Crystal  Symmetry  System  Method  Remark  Result
AgNaBr$_2$  P3m1, trigonal  -  GGA-PBE  -  directionally averaged hole effective mass (harmonic mean) 1.145 m0
ScInN2  C2/m  -  DFT-LDA  doubtful  directionally averaged hole effective mass (harmonic mean) 0.585 m0
ZrSi2N4  Pm  -3.6% uniaxial strain along [010]  GFN1-xTB (tight binding)  -  directionally averaged hole effective mass (harmonic mean) 1.994 m0; ΔE vs. the undeformed cell 14.26 meV/atom; axial stress under uniaxial loading (tensile positive) -10.39 GPa
TiSiC2  P3m1  -  GGA-PBE  -  directionally averaged hole effective mass (harmonic mean) 0.624 m0
rhombohedral barium titanium oxide  R3m, rhombohedral  biaxial ε$_∥$ = +3%, (0001) plane  WC  doubtful: the result may have an error that comes from the set-up or the analysis  directionally averaged hole effective mass (harmonic mean) 1.325 m0
LiICl$_2$  R$\bar{3}$m, rhombohedral  -  SCAN  -  directionally averaged hole effective mass (harmonic mean) 1.505 m0
YAgSTe  R3m, rhombohedral  -  GGA-PBEsol  -  directionally averaged hole effective mass (harmonic mean) 0.234 m0
rubidium cadmium trifluoride  Pm$\bar{3}$m, cubic  biaxial ε$_∥$ = -2.25%, (110) plane  GGA-PBE  doubtful  directionally averaged hole effective mass (harmonic mean) 0.974 m0
Ta3NbO10  Pm  +1.6% biaxial strain in the (001) plane  vdW-DF-C09  doubtful  directionally averaged hole effective mass (harmonic mean) 2.088 m0
Ge$_5$STe$_4$  Cm, monoclinic  biaxial ε$_∥$ = +1.2%, (001) plane  GGA-PBEsol  doubtful  directionally averaged hole effective mass (harmonic mean) 0.114 m0
Sr2HfSnO6  P4/mmm  at 5 GPa  GGA-PBEsol  doubtful  directionally averaged hole effective mass (harmonic mean) 1.276 m0
AlIn$_2$Cu$_3$O$_6$  C2/m, monoclinic  biaxial ε$_∥$ = +1.5%, (010) plane  GGA-PBE  doubtful  directionally averaged hole effective mass (harmonic mean) 1.249 m0
LaKSTe  R3m, rhombohedral  -  DFT-LDA  -  directionally averaged hole effective mass (harmonic mean) 0.565 m0
α-Ga$_4$GeO$_8$  C2/m, monoclinic  -  GGA-PBE  -  directionally averaged hole effective mass (harmonic mean) 3.210 m0
AlB$_3$N$_4$  Pmm2, orthorhombic  under an applied pressure of 2 GPa  rev-vdW-DF2  doubtful  directionally averaged hole effective mass (harmonic mean) 1.148 m0
GaB$_4$As$_5$  Cm, monoclinic  -  optB88-vdW  -  directionally averaged hole effective mass (harmonic mean) 0.247 m0
defect chalcopyrite CdGa2Te4  I-4  -  GGA-PBE  -  directionally averaged hole effective mass (harmonic mean) 0.222 m0
HgPbSSe  P3m1, trigonal  -  mBJ  -  directionally averaged hole effective mass (harmonic mean) 0.873 m0
SnSiS4  P2/m  -  PBE+D3(BJ)  -  directionally averaged hole effective mass (harmonic mean) 0.628 m0
lutetium stannate  C2/m, monoclinic  -  optB88-vdW  -  directionally averaged hole effective mass (harmonic mean) 2.148 m0
Ga$_3$AlBa$_4$Si$_4$H$_4$  P3m1, trigonal  -  GGA-PBEsol  -  directionally averaged hole effective mass (harmonic mean) 0.461 m0
B$_2$PN  P$\bar{4}$m2, tetragonal  -2.4% equibiaxial strain in (001), other strain components zero  GGA-PBEsol  doubtful: the gap is so narrow that the bands may be inverted  directionally averaged hole effective mass (harmonic mean) 0.202 m0
Zn3S2Se  P3m1  at 1.5 GPa  rSCAN  -  directionally averaged hole effective mass (harmonic mean) 0.369 m0
BiGeSbTe₄  R3m  under biaxial strain of -0.5% in the (0001) plane  DFT-LDA  doubtful: the gap is so narrow that the bands may be inverted  directionally averaged hole effective mass (harmonic mean) 0.293 m0
TiZrSr$_2$O$_6$  Amm2, orthorhombic  with the lattice vectors of Ba$_2$ZrTiO$_6$  GGA-PBE  -  directionally averaged hole effective mass (harmonic mean) 1.624 m0
Li2PbO2  C2/c  -  PBE+rVV10L  doubtful  directionally averaged hole effective mass (harmonic mean) 1.508 m0
Ga$_2$AgLiS$_4$  I$\bar{4}$2m, tetragonal  +2.4% equibiaxial strain in (001), other strain components zero  PBEsol+D3  -  directionally averaged hole effective mass (harmonic mean) 0.607 m0
Al$_2$Ga$_2$BP$_5$  R3m, rhombohedral  uniaxially strained by -4.5% along [11$\bar{2}$0], zero transverse strain  r²SCAN  -  directionally averaged hole effective mass (harmonic mean) 0.303 m0
Rb4GaNbF12  P-3m1  on the lattice of Rb4GaVF12  GGA-PBEsol  doubtful: the result may have an error that comes from the set-up or the analysis  directionally averaged hole effective mass (harmonic mean) 6.684 m0
ZrSnCl8  P2  -  GLLB-SC  doubtful  directionally averaged hole effective mass (harmonic mean) 2.304 m0
Al$_2$PAs  R3m, rhombohedral  -  DFT-LDA  -  directionally averaged hole effective mass (harmonic mean) 0.279 m0; isotropic shear modulus μ (Hill approximation) 43.91 GPa; Young's modulus E in the Hill approximation 111.8 GPa; elastic stiffness coefficient c$_{11}$ 149.5 GPa; elastic stiffness coefficient c$_{12}$ 53.19 GPa
Al$_2$YLaO$_6$  R32, rhombohedral  -  GGA-PBE  -  directionally averaged hole effective mass (harmonic mean) 0.994 m0